DFT-r2SCAN gives an O atom (bonded to 2 In and 2 Zn at 2.02 to 2.26 Å) in amorphous phase of In-Ga-Zn-O with 4:1:1 cation stoichiometry (sample 7, generated by quenching, no defect introduced) (remark: such values missed their lab check; a learned potential made the glass) a ¹⁷O QCC (C_Q) of 3.07 MHz and an asymmetry parameter η of the electric field gradient tensor of 0.28.

DFT-HSE06 gives the point defect Mo_i in baddeleyite-type HfO2 (remark: a lower state may be missing; less sure for a partly filled d or f shell; the host's gap may be too narrow; this method missed its lab check) a (0/1-) CTL above the VBM of 5.14 eV and a (0/1-) CTL below the CBM of 0.58 eV.

RPBE//r2SCAN+rVV10 predicts that the etch step (*N)2SiF2 + HCl(g) → (*N)SiClF2 + *NH (HCl breaking the Si-N back bond; once the site has reacted with 1 HF; the site also has a dative bond to *NH2) on (0001)-oriented β-Si3N4 capped with F and NH at respective areal densities of 6.0 and 6.0 per nm² (1.50 nm² slab model) (remark: not checked against measurements) has a ΔE_ads prior to reaction (< 0 when bound) of -0.03 eV.

CCSD(T)//ωB97X-D3(BJ) gives the gas-phase dissociation AlCl2(Me-amd) → AlCl(Me-amd) + Cl (Me-amd: N,N'-dimethylacetamidinato) (remark: not checked against measurements) a D_0 of 5.35 eV.

r2SCAN+rVV10 gives the ligand transfer F* + BF2Cl → Cl* + BF3, which hands Cl to a top Si atom (originally bonded to 3 O and 1 F) on α-cristobalite SiO2(101), θ(F) = 4.9 nm⁻² (A = 1.63 nm² per surface cell) (remark: not checked against measurements) a ΔE_ads before reaction (negative if bound) of -0.31 eV, a ΔE_rxn (separated reactants → separated products) of -0.10 eV, an E(adsorbed products) − E(separated reactants) of -0.40 eV and a desorption energy (E_des) of the gas-phase product of 0.30 eV.

binary-encounter-Bethe (BEB) theory on G0W0 levels//ωB97X-D3(BJ) predicts that gaseous GaMePh (name: methyl(phenyl)gallium) (remark: not checked against measurements) has a kiz (Maxwellian, Te = 2 eV) of 1.1e-15 m³/s, a kiz (Maxwellian, Te = 3 eV) of 6.7e-15 m³/s, a kiz (Maxwellian, Te = 5 eV) of 3.5e-14 m³/s and a kiz (Maxwellian, Te = 10 eV) of 1.6e-13 m³/s.

ωB97M-V//ωB97X-D3(BJ) gives the gas-phase dissociative ionization e⁻ + CrO2(OH)(OiPr) → CrO2(OH)⁺ + OiPr + 2 e⁻ (remark: not checked against measurements) a reaction threshold energy from thermochemistry at 0 K of 13.32 eV.

DFT-PBEsol gives GeTe (space group R3m) (polar rhombohedral structure, in compression along [10-10], other stresses relaxed) (remark: past the first instability in r2SCAN) a compressive true stress σ_true at 10% compressive strain of 5.99 GPa, a compressive true stress σ_true at 12% compressive strain of 6.33 GPa, a compressive true stress σ_true at 13% compressive strain of 6.40 GPa, a compressive true stress σ_true at 14% compressive strain of 6.47 GPa, a compressive true stress σ_true at 16% compressive strain of 6.73 GPa and a compressive true stress σ_true at 18% compressive strain of 7.12 GPa.

rev-vdW-DF2 predicts that Rh_Ta in ε-TaN(10-11) (N termination, site depth 0.9 Å) (remark: a host atom moved far off its site) has a h_Rh above the clean-surface top atomic plane of -1.26 Å, a Δr(Rh) relative to the lattice site of 0.40 Å, a shortest Rh–N distance of 2.07 Å, a shortest Rh–Ta distance of 2.52 Å, a net Bader charge of Rh of -0.27 e and a maximum host-atom displacement of 1.32 Å.

r2SCAN on r2SCAN+rVV10 geometries gives a surface Ir atom (bonded to 9 Ir, and to Cl of the adsorbate; 1.2 Å below the adsorbate-free surface's top heavy atom) beside intact adsorbed SiMe2Cl2 on (2×2)-O_fcc/Ir(111) at θ_O = 0.25 (0.98 nm⁻² coverage) (remark: at best metastable, as a reacted form is lower) a ground-state QTAIM charge of Ir of 0.04 e and an Ir Bader charge (core-hole state, incl. hole charge) of -0.12 e.

rev-vdW-DF2 predicts that an ordered monolayer of the phosphonic acid C4H11O3P (R-PO(OH)2 → RPO3H* + ½ H2, R = butyl) on clean Cu(110) (remark: this kind of calculation missed its lab check) has a SAM packing density with the lowest energy per adsorbate (3.19 vs 3.72 vs 4.46) of 4.46 molecules/nm².

optB88-vdW//rev-vdW-DF2 gives Mo(NH)(PF3)* → MoN(PF3)* + H* on the Mo/N-terminated β-Mo2N(001) surface (remark: this method puts whole depositions too far uphill; a ligand is bound by another atom than usual) an energy of reaction with all species adsorbed separately of 0.23 eV.

transition-state theory on HSE06-D3(BJ)//r2SCAN+rVV10 gives the reaction TiCl3* → TiCl2* + Cl* (further dissociation; following TiCl4 → TiCl3* + Cl*; the grafted Ti is bonded to two Ge of the surface) on clean Ge(100)-p(2×2) with buckled dimers (lateral cell area of 1.28 nm²) (remark: not checked against measurements; a spin crossing wasn't calculated) a log10[k(100 °C)/s⁻¹] of -2.8, a log10[k(200 °C)/s⁻¹] of 0.4, a log10[k(300 °C)/s⁻¹] of 2.5 and a log10[k(400 °C)/s⁻¹] of 4.0.

HISS predicts that interstitial H near the interface of amorphous Al2O3 on ZnO(11-20) (5.5 Å into the ZnO from interface 1, bonded to 1 O at charge +1, bonded to 3 Zn at charge -1) (remark: one site in one model; the same calculation in HSE06 missed its lab check) has a spacing of the (q/q−1) and (q+1/q) charge transition levels, U_eff = ε(q/q−1) − ε(q+1/q), at q = 0 of -2.33 eV.

CCSD(T)//ωB97X-D3(BJ) predicts that the gas-phase ion-pair formation e⁻ + CoCl2(NHMe2) → CoCl2⁻ + HNMe2⁺ + e⁻ (remark: not checked against measurements) has a reaction threshold energy from thermochemistry at 0 K of 7.27 eV.

BEEF-vdW on rev-vdW-DF2 geometries gives an ordered monolayer of the phosphonic acid C6H6F9O3P (R-PO(OH)2 → RPO3H* + ½ H2, R = 1H,1H,2H,2H-perfluorohexyl) on clean Pt(111) (1-molecule cell, 3 molecules/nm²) (remark: this kind of calculation missed its lab check; such changes were mostly too negative) a work-function modification Δϕ due to the coating of 0.03 eV.